With PBEsol ΔSCF on r2SCAN geometries, we obtain for B replacing C (B_C) in 4H-carborundum (4H polytype, charge -1, on the C site with 4 Si at 1.89 Å, atom: Si with 3 C at 1.90 to 1.91 Å and 1 B at 1.91 Å, 1.9 Å from the defect) (remark: such values missed their lab check; the frozen core may make Si's shifts 10 to 20% too large) a Si 2p BE shift referenced to the same crystallographic site in the pristine host of -1.12 eV and a Si 2p binding energy minus its site-averaged value in the defect-free lattice of -1.10 eV.